Simulation summary

Formula & System & Method & Remark & Result \\
\hline
loss of F⁻ from InF2Br on gas-phase electron attachment to leave neutral InFBr & - & CCSD(T)//ωB97X-D3(BJ) & not checked against measurements & reaction threshold energy from thermochemistry at 0 K 1.14 eV \\
4H-SiC (0001) surface with all dangling bonds capped by H & reaction Al(CH3)3(g) + H* → Al(CH3)2* + CH4(g) (exchange with a surface group; the two bonds swap partners) at a surface Si atom, 0.98 nm² simulation cell & r2SCAN+rVV10 & - & Al-Si internuclear distance across the new bond in the optimized product structure 2.54 Å \\
clean Si(111)-2×2 with adatoms & band of the antisymmetric Si-H stretch of SiH3 bonded to Si (2 modes per cell) at the reacting site after the step SiH4(g) → SiH3* + H* (at an adatom and the nearest rest atom (bare Si and bare Si)), slab model with a cell area of 1.5 nm² & DFT-PBEsol & the product may have lower forms & intensity-weighted band centre (harmonic) 2137 cm⁻¹ \\
a-In-Ga-Zn-O (In:Ga:Zn = 1:3:2) containing an H_i defect & Fermi energy at E_C, chemical potential set by ½H2 & HSE06 (relaxed in HSE06) & a learned potential made the glass; not checked against measurements & standard deviation of the defect formation energy across sites (q = +1) 0.22 eV; SD over sites of the formation energy E_f in the -1 charge state (non-hydride configurations excluded at -1) 0.21 eV \\
gas-phase dissociation Ta(allyl)Cl4 → TaCl4 + allyl & - & ωB97M-V//ωB97X-D3(BJ) & not checked against measurements & 0 K bond dissociation energy 1.85 eV \\
gas-phase dissociative electron attachment e⁻ + SiF4(NMe3) → SiF4⁻ + NMe3 & - & r2SCAN-D4//ωB97X-D3(BJ) & not checked against measurements & reaction threshold energy from thermochemistry at 0 K 0.74 eV \\
L12 scandium trialuminide & point defect Au_{Sc} & DFT-PBEsol & not checked against measurements & lowest eigenvalue of the elastic dipole tensor (positive for lattice expansion) 1.4 eV; middle principal value of the elastic dipole tensor P_ij (positive = expands the crystal) 1.4 eV; largest principal value of the elastic dipole tensor (positive for lattice expansion) 2.9 eV \\
breakup of the free In(NCO)2⁻ ion into separated In(NCO) and NCO⁻ fragments & - & ωB97M-V//ωB97X-D3(BJ) & not checked against measurements & energy change on dissociation at 0 K 1.76 eV \\
a-InGaZnO4 (cooling rate 270 K/ps) & O atom (of a hydroxyl; neighbours Ga at 1.94 Å (which has 5 O), Zn at 2.05 Å (5 O); H at 0.967 Å; 0.97 Å from the defect) at interstitial H (charge -1; as a hydroxyl; nearest metals Zn at 2.4 Å, Ga at 2.4 Å, Ga at 2.8 Å, Ga at 3.4 Å and Ga at 3.6 Å) & LAK ΔSCF on r2SCAN geometries & a learned potential made the glass; metals trap two of the electrons, and in HSE06 such forms are almost never as stable as charge +1; includes a lasting rearrangement of the glass; without the cell's charged background, about 0.2 eV higher per unit of positive charge & XPS chemical shift ΔE_b of the O 1s level relative to its mean in the defect-free film 1.11 eV \\
alpha-quartz silica & C_{Si}–C_{Si}, charge +1, spin 1/2, about C1 symmetry, nucleus: C with 3 O at 1.20 to 1.34 Å, part of the defect, 2.62 Å from the atom with the most spin & DFT-HSE06 & - & ¹³C isotropic hyperfine parameter a_iso -0.13 MHz; b(¹³C) (where A∥ = a + 2b) 0.92 MHz; spin density integrated over the atom's Voronoi cell -0.001 electrons \\
wurtzite AlN with Ga on 12.5% of the cation sites and Y on 12.5% of the cation sites & stress-free, one quasi-random Al36Ga6Y6N48 cell & DFT-HSE06 & this method missed its lab check & calculated bandgap energy (counting any defect levels) 4.46 eV \\
pseudomorphic Pd overlayer on Rh(111) & - & r2SCAN+rVV10 & this method missed its lab check on wetting; the slab's magnetism may be an artefact & first-layer binding energy per atom with respect to isolated gas-phase atoms (positive if bound) 4.68 eV; subsurface burial energy of the first monolayer, per atom (negative if burial is favored) 0.43 eV \\
zinc oxide (ZnO) & point defect Pd_{Zn}, net spin moment: 2 μB for charge +2, 3 μB for charge +1 & DFT-HSE06 & a lower electronic state was found; one vibration describes it poorly; from an extrapolated curve; such barriers missed their lab check, and real ones can be far lower & E_b (Marcus), electron capture, q = +2 0.12 eV; Marcus barrier for valence-band hole capture by the +1 charge state 0.35 eV \\
freestanding HfO2 membrane with (110) faces and 2 cation layers, derived from the tetragonal P42/nmc polymorph & both surfaces with 2 × (2 F in place of one O) per 26 Å² cell each, indexed to a 3.6 Å × 3.6 Å × 5.2 Å cell & r2SCAN+rVV10 & not checked against measurements; the film left that phase as it relaxed, and what it became depends on the search; the bare film was held to its symmetry & E_sub per substitution of 2 F for one O on the pristine slab, using HF and producing H2O (negative when energetically favoured) -3.838 eV \\
germanium (100) surface, 2×1 dimer reconstruction, with one hydrogen atom on each dimer atom & reaction Ge-H* + SnCl4 → Ge-SnCl3* + HCl, 1.28 nm² periodic slab model & rev-vdW-DF2//r2SCAN+rVV10 & not checked against measurements & energy of the separated products relative to the separated reactants -0.64 eV \\
the gas-phase dissociation CrO2⁻ → CrO + O⁻ & - & ωB97M-V//ωB97X-D3(BJ) & not checked against measurements; unsure, as CCSD(T) disagrees; the double hybrid and the other functionals disagree & energy change on dissociation at 0 K 6.08 eV \\